optB86b-vdW gives Na_Se (site 2 of 2) in epsilon-InSe (substitution level 1/16) (remark: doubtful: it includes the strain energy of another functional's geometry) a substitution energy E_sub of 1.24 eV.